Calculated properties

Formula & Symmetry & System & Method & Remark & Result \\
\hline
ordered Hf$_{0.5}$Zr$_{0.5}$O$_{2}$ & Pc & $\mathrm{W_{Hf}}$–$\mathrm{Al_{Hf}}$ center, long-range-ordered alloy & DFT (r2SCAN) & some electrons of Al_Hf–W_Hf(-4) may be the host's own; Al_Hf–W_Hf(-4) may not be converged & metastable E(−3/−4) - E$_{VBM}$ 4.28 eV \\
α-quartz GeO2 & P3121 & Al on Ge's site next to a vacancy of O & hybrid DFT (HSE06) & - & complex binding energy (energy released on pairing) for E$_{F}$ = E$_{v}$ + E$_{g}$/2 1.19 eV; complex binding energy (energy released on pairing) for n-type limit, E$_{F}$ = E$_{c}$ -0.37 eV; complex binding energy (energy released on pairing) for neutral pair from neutral constituents 1.76 eV \\
Bi3 Ga1 S6 & Cmc2$_{1}$ & (010) surface, outermost layer 2 S, subsurface S and 3 Bi, from the bulk band edges & r2SCAN+rVV10 & - & E$_{vac}$ − E$_{VBM}$ 6.39 eV \\
Ba2Bi2O5 & P21/c & - & DFT (r2SCAN) & - & calculated band gap 2.33 eV \\
Be1 Ge1 N2 & Pna2$_{1}$ & $\mathrm{Vac_{Be}}$ defect, in equilibrium with the competing phases the host would decompose into & r2SCAN with HSE06 band edges & further charges may be stable & formation energy E$_{f}$ of the defect with charge -2 for a Fermi level at the top of the valence band 9.12 eV \\
CaTi2O5 & Pbam & Ti vacancy, site 4e at 0 0 0.24 & r2SCAN with HSE06 band edges & further charges may be stable & E(+4/+3) - E$_{VBM}$ 0.29 eV; E$_{CBM}$ - E(+4/+3) 4.00 eV; E(+3/+2) - E$_{VBM}$ 0.98 eV; E$_{CBM}$ - E(+3/+2) 3.31 eV; E(+2/0) - E$_{VBM}$ 1.46 eV; E$_{CBM}$ - E(+2/0) 2.83 eV \\
Gd2Cu2In & P4/mbm & (201) surface, ending in Cu over Gd & DFT (r2SCAN) & - & Δz of surface Cu (positive away from the slab center) -0.28 Å \\
Ti3SiN & Cmcm & (001) surface, ending in TiSi over Ti & DFT (r2SCAN) & - & vacuum work function 4.05 eV \\
Ba8In8O19 & Cm & - & DFT (r2SCAN) & - & energy above hull (E$_{hull}$) 15 meV/atom; E$_{coh}$ per atom 4.84 eV atom⁻¹; density ρ 6.34 g cm⁻³ \\
Rh3 Ti4 V1 & I4/mmm & (101) surface, outermost layer Ti, subsurface Rh and Ti and, on the other side, outermost layer Rh, subsurface Ti and V & DFT (r2SCAN) & - & average surface energy of the two slab faces 2.48 J/m²; average of the principal surface stresses (mean of both faces, tension positive) 1.7 N/m \\
Ag1 In1 S1 Se1 & Cc & $\mathrm{F_{S}}$ defect, at the defect's most favorable μ limit & r2SCAN+rVV10 with HSE06 band edges & further charges may be stable & formation energy E$_{f}$ of the defect with charge +1 for a Fermi level at the top of the valence band 0.44 eV; formation energy E$_{f}$ of the defect with charge -1 for a Fermi level at the top of the valence band 2.78 eV \\
Ge2 Sb2 Se5 & P$\bar{3}$m1 & $\mathrm{Vac_{Se}}$ defect, 2d position, fractional coordinates 1/3, 2/3, 0.41, growth conditions that best promote this defect & r2SCAN+rVV10 with HSE06 band edges & further charges may be stable & formation energy E$_{f}$ of the defect with charge +2 for a Fermi level at the top of the valence band 0.34 eV; formation energy E$_{f}$ of the defect with charge +1 for a Fermi level at the top of the valence band 0.69 eV; formation energy E$_{f}$ of the defect with charge 0 for a Fermi level at the top of the valence band 0.82 eV \\